Simulation summary

ZnBe3O4 (I-42m) by the RPA on the rivals' mixture (on r2SCAN's orbitals) → ΔE_RPA relative to the competing phase mixture 90 meV/atom